First-principles data

When the gas-phase reaction WCl3(OH)3 → WCl2(OH)3 + Cl is calculated with r2SCAN-D4//PBE0-D3(BJ), the bond dissociation enthalpy, ΔH_298 is 271.0 kJ/mol.

We ran r2SCAN on HSE06 geometries on B_Ge–Hᵢ in zinc-blende SiGe (#216) (an ordered alloy, charge -1, spin 1/2, about C3v symmetry, nucleus: Si with 4 Ge at 2.39 to 2.41 Å, 3.71 Å from the atom with the most spin, mean of 3 alike) (remark: this charge is never the stable one; probably depends on the cell's size; the isotropic part lacks core polarization) and found that its ²⁹Si isotropic hyperfine coupling constant is -33.3 MHz and its ²⁹Si dipolar hyperfine coupling T (A∥ = a_iso + 2T) is -1.28 MHz.

We ran transition-state theory on optB88-vdW//r2SCAN+rVV10 (no better than guessing on published processes) on the initial uptake of RuO4 after the inhibitor acetylacetone (enol) (100 Pa; a layer with a one-molecule gap in each cell wherever it stays) on uncovered TiN(100) compared with amorphous SiO₂ having an OH density of 4.1 nm⁻² (10 Pa precursor partial pressure) (remark: r2SCAN+rVV10 missed its lab check on sticking probabilities; first steps on ideal surfaces, not a film's selectivity; one patch of a glass that a learned potential made; the limits are for a further step that takes 1 s or no time; the slab has a lower form; this approach missed its lab check on selectivity; uptake on TiN(100) is rough) and found that its lower bound on log10 of the TiN(100):SiO₂ uptake-rate ratio at 150 °C is 10.1, its lower bound on log10 of the TiN(100):SiO₂ uptake-rate ratio at 250 °C is 9.0, its lower bound on log10 of the TiN(100):SiO₂ uptake-rate ratio at 350 °C is 8.2, its upper estimate of the log10 relative uptake rate, TiN (100) versus SiO₂, at 150 °C is 22.2, its upper estimate of the log10 relative uptake rate, TiN (100) versus SiO₂, at 250 °C is 21.1 and its upper estimate of the log10 relative uptake rate, TiN (100) versus SiO₂, at 350 °C is 20.3.

When Al(iPr-amd)I2 on the Al/Co-terminated CoAl(110) surface (iPr-amd: N,N'-diisopropylacetamidinate) is calculated with RPBE//rev-vdW-DF2 (remark: the same calculation in rev-vdW-DF2 missed its lab check; an adsorbate has partly split), the surface binding energy of the adsorbate, E_b (negative if bound) is -1.48 eV and the ΔE_form, energy zero set by solid Al and CH₄, NH₃, HI and H₂ gases is 3.71 eV.

We ran r2SCAN on V_O in tetragonal SrTiO₃ (#140) (charge +2, on the O site with 2 Ti at 1.96 Å and 4 Sr at 2.76 Å, atom: Ti with 5 O at 1.78 to 1.94 Å, 2.1 Å from the defect) and found that its Ti Bader charge q (ground state) is 2.20 e and its Δq_Bader(Ti) relative to the pristine bulk is -0.09 e.

We ran r2SCAN with semicore states on an In atom (bonded to 5 O at 2.02 to 2.26 Å) in amorphous In-Ga oxide (In:Ga = 2:1) (defect-free, quenched sample 1) (remark: such values missed their lab check, which had only other elements; a learned potential made the glass) and found that its indium-115 quadrupolar coupling C_Q is 129 MHz.

We ran r2SCAN+rVV10 on antipolar Pbca-Hf₀.₅Zr₀.₅O₂ with 18.8% of the host cations replaced by tin (relaxed lattice parameters and positions (zero stress), one Hf₁₃Zr₁₃Sn₆O₆₄ SQS, no configurational averaging) (remark: not checked against measurements) and found that its shortest edge length of the pseudo-cubic unit cell is 5.008 Å, its pseudocubic lattice parameter b_pc, with a_pc ≤ b_pc ≤ c_pc is 5.063 Å and its length of the longest pseudocubic cell edge is 5.228 Å.

We ran r2SCAN+rVV10 on a freestanding anatase (I41/amd) TiO₂ (110) slab with 12 cation layers (adsorbate density 1 H₂O/25 Å² on each face) (remark: not checked against measurements; sensitive to the arrangement of H; the k-mesh can miss a band edge) and found that its χ (bulk CBM, two-surface average) is 5.33 eV.

When an intact O₂ molecule in the interstitial space of amorphous In–Ga–Zn oxide (In/Ga/Zn = 4/1/1) (void-adjacent site whose q = 0 configuration is triplet O₂ with neither O metal-bound) is calculated with DD-PBE0 (remark: a learned potential made the glass; not checked against measurements, and a related check on crystals missed; one site in one model), the effective U parameter (correlation energy) is 0.74 eV.

When an isolated pair of neutral Tc and In atoms (lowest electronic state found, relative to the separate atoms) is calculated with scalar-relativistic PBE0 (remark: not checked against measurements), the potential energy of interaction with the atoms 2.4 Å apart is -1.351 eV.

We ran LAK ΔSCF on r2SCAN geometries on an O atom (neighbours Ga at 1.79 Å (which has 4 O), In at 2.16 Å (5 O), In at 2.21 Å (5 O)) in amorphous oxide with a metal composition of In:Ga:Zn = 2:2:1 (no defects, quench #5) (remark: not checked against measurements; a learned potential made the glass) and found that its O 1s core-level shift (CLS) from the mean O binding energy in the pristine film is 0.02 eV.

When AlMeCl2 adsorbed on amorphous Al2O3 with 7.2 OH per nm² (coverage 0.90 × 10¹⁴ cm⁻², molecular state) is calculated with r2SCAN+rVV10 (remark: one small patch, and a learned potential made the glass; the surface is metastable, as it has a lower form), the net atoms-in-molecules (Bader) charge on the adsorbate is 0.05 e and the change in vacuum level on adsorption is 0.53 eV.

When Au3In (Pmmn) ((001) top surface, current along [100], single crystal with fully diffuse surfaces, with the a axis shorter than b) is calculated with r2SCAN + a Boltzmann size-effect model (remark: not checked against measurements; its bulk resistivity comes from a calculation that missed its lab check), the line resistivity at 295 K (5 nm CD, aspect ratio 1) is 26.6 μΩ cm, the line resistivity at 295 K (10 nm CD, aspect ratio 1) is 17.4 μΩ cm and the line resistivity at 295 K (20 nm CD, aspect ratio 1) is 13.0 μΩ cm.

We ran G0W0 from r2SCAN + r2SCAN relaxation energies on Pt on Si's site in α-quartz SiO2 (P3221) (remark: spin-orbit coupling matters here, and is left out; less sure for a partly filled d or f shell; the host's gap may be too narrow; not converged with the cell's size; not checked against measurements) and found that its ε(1-/2-) − E_v is 6.57 eV.

We ran HSE06 on Al_Hf–Fᵢ in monoclinic HfO₂ (charge -1, spin 1/2, about C1 symmetry, nucleus: Hf with 7 O at 2.08 to 2.28 Å and 1 F at 2.12 Å, 2.19 Å from the atom with the most spin) (remark: this charge is never the stable one) and found that its integrated spin magnetization in the atom's Voronoi volume is -0.013 electrons, its atomic s spin population ρ_s (PAW sphere) is -0.001 electrons, its local p-channel spin population (PAW-sphere projection) is -0.001 electrons and its d contribution to the site's PAW-sphere spin magnetisation is -0.012 electrons.

When the CHCHCHCHC* → CHCHCHCH* + C* step on the tetragonal MoSi₂(112) surface with Si termination is calculated with rev-vdW-DF2 (remark: the barrier may be too low, as DFT didn't follow the whole path; the saddle is mainly another motion than the bond's breaking), the carbon–carbon distance in the transition structure (bond being broken) is 2.89 Å, the magnitude of the TS imaginary frequency with the slab atoms held fixed is 63 cm-1, the net atomic Bader charges summed over the adsorbate in the transition state is -3.50 e and the ZPE difference between transition state and initial state is -0.07 eV.

When Y on Zn's site in wurtzite ZnO (P63mc) (charge +1) is calculated with r2SCAN, the radial distance R of the 3 nearest O atoms from Y is 2.13 Å, the k_stretch(Y–O) for the 3 nearest O atoms is 10.4 eV/Å², the separation between yttrium and its 4th closest neighboring oxygen atom is 2.16 Å and the spring constant along the line from yttrium to the 4th closest oxygen atom is 8.8 eV/Å².

We ran PBEsol at r2SCAN's lattice on Ge_Y–N_O in cubic Y₂O₃ (C1-symmetric defect with net charge 0) (remark: the defect has a further local mode, which wasn't calculated) and found that its N-Ge bond distance at the defect site is 1.836 Å.

When Al_Si in 4H-SiC (#186) (most favourable atomic arrangement for each defect charge) is calculated with r2SCAN (remark: not checked against measurements), the ε(0/1-) − E_v is 0.17 eV, the ∂(ε(0/-1) − E_VBM)/∂P is 1 meV/GPa and the ∂(E_CBM − ε(0/-1))/∂P is 2 meV/GPa. Experimentally, SiC (4H, P63mc) has a defect level above the valence band of 0.2 eV (for Al, acceptor).

When the aqueous cleavage of the Ge-H bond of GeH(GeH3)2-H (a cluster model of germanium) by water (helped by F⁻) (3 further explicit waters, etchant at 1 mol/L, direct path with no adduct) is calculated with ωB97M-V/SMD//B3LYP-D4 (remark: this method missed its lab check), the electronic energy of the reactant complex relative to the isolated reactants is -27.1 kJ/mol, the electronic energy of the transition state relative to the separated reactants (Ge-O forms, Ge-H breaks and H transfer) is 118.0 kJ/mol and the electronic energy of the post-reactive complex measured from the reactants at infinite separation is -2.8 kJ/mol.

When the Al–Br pair (neutral atoms, isolated) (lowest state found, head-on (180° c.m. scattering), c.m. energies) is calculated with scalar-relativistic PBE0 (remark: not checked against measurements), the r_min(E = 1000 eV) is 0.4886 Å and the r_min(E = 3000 eV) is 0.3204 Å.

When an O atom (bonded to C, and to 2 Mo of the surface) of intact adsorbed CoCp(CO)2 on Mo(110)-(2×1) with 0.5 ML of O in threefold hollow sites (at a coverage of 0.89/nm²) is calculated with r2SCAN on r2SCAN+rVV10 geometries, the ground-state q_Bader(O) is -1.15 e, the Bader charge on core-ionised O, counting the hole's positive charge is -0.76 e and the ΔN_Bader of the adsorbate (core-hole state minus ground state, overestimates charge transfer) is 0.81.

When the reaction Ru(EtCp)2 → C14H17Ru* + H* (by C-H scission; Ru(EtCp)2 = bis(ethylcyclopentadienyl)ruthenium) at a full inhibitor layer of 2,2,6,6-tetramethyl-3,5-heptanedione (enol) (bound by Hthd → C11H19O2* + ½ H2; 1.9 per nm²), less one molecule per cell, on bare Ru(0001) (1.57 nm² cell) is calculated with r2SCAN+rVV10 (remark: the inhibitors move aside, over an unknown barrier), the reacting C-H distance at the transition state is 1.46 Å, the reacting H-Ru distance at the transition state is 1.64 Å and the reacting C-Ru distance at the transition state is 2.12 Å.

We ran RPBE//rev-vdW-DF2 on SiH₂Cl(a) → SiHCl(a) + H(a) on NiSi(111)-Ni/Si (remark: not checked against measurements) and found that its Δ_rE for separately adsorbed species is -0.53 eV.